formula	case	theory	remark	ΔE_r with respect to the isolated gas molecule and the empty glass host (exothermic if < 0) [eV]
amorphous SiO2 (OH/Si = 1/6, modeled as Si36O75H6)	reaction Si-O + CH3OH → Si-OCH3 + H-O of one molecule with one Si-O bond, min. found across such bonds	r2SCAN+rVV10	this method missed its lab check on reaction energies; the glass is a bond-switching model	-0.73